compound; system; theory; remark; result
amorphous Al2O3 with 7.2 OH/nm²; "reaction Mo(CO)6 → Mo(CO)5* + CO at a full inhibitor layer of CF3COOH (bound by CF3COOH + OH* → C2O2F3* + H2O; 3.6 per nm²), less one molecule per cell,, 1.11 nm² cell, gas at 10 Pa"; transition-state theory on ωB97M-V//r²SCAN+rVV10; "not checked against measurements; one patch of a glass that a learned potential made; the slab has a lower form; with estimated vibrations"; "log10 of the site-normalised net rate (s⁻¹) at 150 °C, parallel reactions not considered -7.6; log10 of the site-normalised net rate (s⁻¹) at 250 °C, parallel reactions not considered -5.8; log10 of the site-normalised net rate (s⁻¹) at 350 °C, parallel reactions not considered -4.8"
amorphous In-Ga-Zn oxide (In:Ga:Zn = 1:2:1); "Zn atom (neighbours O at 1.91, 1.94, 1.96 and 2.15 Å; nearest metal Ga at 2.90 Å; 3.14 Å from the defect) at an O vacancy (charge +2; the missing O was bonded to 3 Ga; nearest metals Ga at 2.0 Å, Ga at 2.1 Å, Ga at 2.2 Å, Zn at 2.7 Å and Zn at 3.1 Å)"; r2SCAN meta-GGA; "not checked against measurements; a learned potential made the glass; without the cell's charged background, about 0.2 eV higher per unit of positive charge; with the core hole its sign may differ"; "Zn 1s BE shift (initial state only) vs. mean Zn BE of the defect-free film -0.13 eV; initial-state ΔBE(Zn 1s) vs. the same atom without the defect -0.47 eV"
intermediate in the aqueous oxidation of the Si-H bond of Si(GeH3)F2-H (a cluster model of SiGe) by H2O2; "3 further explicit waters, etchant at 1 mol/L, multistep oxidation; at this point: adduct"; B3LYP-D4/C-PCM; -; "Si–H distance to the leaving group 1.479 Å; silicon–oxygen distance in the new bond 1.837 Å; new bond–leaving group bond angle 91 deg"
In(C4H5O6)(H2O)5²⁺ (aq); "octahedral, singlet, ligand bound by 1 carboxyl O, protonated at alcohol O ×2 and carboxyl O; ligand, in any protonation state: L-tartrate"; B3LYP-D4/C-PCM with no outer waters; -; harmonic wavenumber of the highest-frequency mode 3791 cm^-1